DFT results

At the GGA-PBEsol level, Ag6InSn2 [C2/m] (remark: doubtful) shows a volume per atom of 19.9 Å^3/atom. According to r2SCAN+D3(BJ)-ATM, monoclinic RbAg$_{2}$AuSe$_{2}$ [C2/m] has a ΔE$_{f}$ of -0.49 eV atom⁻¹. At the rev-vdW-DF2 level, NbWTe4 [Cm, monoclinic] shows a DOS within ~0.2 eV of E$_{F}$ of 0.548 states/eV per atom. According to rVV10, monoclinic C$_{10}$Br$_{8}$N$_{2}$ [P2$_{1}$/c] (pressure: 3 GPa) (remark: without LO-TO splitting) has a highest phonon wavenumber at q = 0 (without LO–TO splitting) of 2075 1/cm. According to GGA-PBEsol, rhombohedral SnBi$_{2}$PbO$_{6}$ [R3] (with the lattice vectors of FeBi$_{2}$PbO$_{6}$) has an average distance from each atom to its closest neighbor of 2.133 Å and an avg. NN distance at the Sn site (6 neighbors) of 2.066 Å. At the HLE17 level, orthorhombic ZnGeN2 [Pna21] shows a calculated smallest direct gap of 2.502 eV. In the lab, ZnGeN2 (Pna21) shows a band gap of 3.3 eV (orthorhombic, direct). According to r2SCAN meta-GGA, orthorhombic CaVS$_{3}$ [Pnma] has a ΔE$_{f}$ of -1.50 eV atom⁻¹. At the r2SCAN meta-GGA level, VWCN [P3m1] shows an a-axis length of 2.948 Å, a unit cell dimension c of 10.30 Å, a density of 11.18 g/cc, an average distance from each atom to its closest neighbor of 2.089 Å, a min. V–1NN distance of 2.018 Å and a longest V–neighbour distance in the first coordination sphere of 2.180 Å.